Simulation summary

rev-vdW-DF2 gives Nb2RhCo2 (#127) (remark: doubtful: it includes the strain energy of another functional's geometry) a formation energy of -0.27 eV/atom.
revTPSS gives SrGa4O7 (C2/c) (remark: doubtful: it includes the strain energy of another functional's geometry) a formation energy of -2.08 eV/atom.
DFT-PBEsol gives antiperovskite Sr3SnO (Pm-3m) a formation energy of -1.56 eV/atom.
r²SCAN-L gives Ti2Ni2GeSi (#26) (remark: doubtful: it includes the strain energy of another functional's geometry) a formation energy of -0.72 eV/atom.
Experimentally, MgO (periclase, Fm-3m) has a formation enthalpy of -601.7 kJ/mol (298 K, coarse crystals). vdW-DF predicts that MgO (#186) (remark: doubtful: it includes the strain energy of another functional's geometry) has a formation energy of -2.84 eV/atom.
DFT (r2SCAN) gives ZrNbMn4 (P-3m1) a formation energy of -0.01 eV/atom.
r²SCAN+rVV10 gives TaW4Mo (#11) a formation energy of -0.08 eV/atom.
hybrid DFT (HSE06) predicts that Ti2Se (#12) (remark: doubtful: it includes the strain energy of another functional's geometry) has a formation energy of -0.89 eV/atom.
hybrid DFT (HSE06) predicts that BeZnS2 (#8) has a formation energy of -1.06 eV/atom.
optPBE-vdW predicts that Ti4Nb3C3N4 (#107) (remark: doubtful: it includes the strain energy of another functional's geometry) has a formation energy of -1.28 eV/atom.
MACE-MPA-0+D3(BJ) (machine-learned potential) gives Nb2Ir2GaSb (#122) a formation energy of -0.41 eV/atom.
r²SCAN+D3(BJ)+SOC gives Ba2Sr7 (#164) (remark: doubtful: it includes the strain energy of another functional's geometry) a formation energy of 0.01 eV/atom.